When trigonal Ga₃P₂As (space group P3m1, #156) (+3% biaxial strain in the (0001) plane, other dimensions held) is calculated with r²SCAN-L, the calculated min. direct gap is 0.970 eV. When α-PbO2-type GeO2 (space group Pbcn) (+1.8% shear strain between [001] and [010]) is calculated with TM, the strain-induced change in total energy is 1.427 meV/atom and the stress in shear is 2.231 GPa.